DFT results

According to HSE06+BSE, CsF4TlZn (I4mm, tetragonal) (+3% strain along [001], no Poisson relaxation) has a binding energy of the lowest direct exciton of 1.004 eV, an energy of the lowest bright exciton of 4.763 eV and a refractive index at 589 nm with excitons of 1.814.
At the DFT-LDA level, Al3MoPtTi (Amm2, orthorhombic) shows a volume of 14.6 Å³ per atom.